DFT results

Task: estimate the GGA-PBEsol result for a neutral aluminum vacancy in cubic AlCuPtZr [F-43m, cubic] (32-atom supercell, referenced to the pure elements).
Answer: ΔEf 1.58 eV

Task: estimate the HSE result for a neutral native antimony interstitial in monoclinic Sb6ScY5 [C2/m, monoclinic] (36-atom supercell, referenced to the pure elements) (remark: doubtful: it includes the strain energy of another functional's geometry).
Answer: ΔEf 3.53 eV

Q: What does SevenNet-l3i5 (machine-learned potential) give for the neutral hydrogen interstitial in hexagonal BaGe2YZn2 [P63/mmc, hexagonal] (36-atom supercell, referenced to the pure elements)?
A: The ΔEf is -0.42 eV.

Q: What does r²SCAN give for a neutral yttrium vacancy in tetragonal BaCuNiO5Y [P4mm, tetragonal] (36-atom supercell, referenced to the pure elements)?
A: The ΔEf is 11.15 eV.

Task: estimate the PET-OMat-S+D3(BJ) (machine-learned potential) result for a neutral P vacancy in GaAl4P2Sb3 [Imm2] (30-atom cell, from the pure elements).
Answer: ΔEf 3.11 eV

Q: What does HSE give for a neutral Si-on-Ge antisite (next to 2 C) in Ge3Si5C6 [Cm] (42-atom cell, from the pure elements) (remark: doubtful: it includes the strain energy of another functional's geometry)?
A: The ΔEf is -0.54 eV.

Q: What does WC give for a neutral nitrogen vacancy (site 2 of 3) in monoclinic Ga2NP [Cm, monoclinic] (24-atom supercell, referenced to the pure elements) (remark: doubtful: it includes the strain energy of another functional's geometry)?
A: The ΔEf is 2.51 eV.

Q: What does MS-PBEl give for a neutral bismuth vacancy (site 1 of 3) in monoclinic Au2Bi4Rh [C2/m, monoclinic] (28-atom supercell, referenced to the pure elements) (remark: doubtful: it includes the strain energy of another functional's geometry)?
A: The ΔEf is 1.72 eV.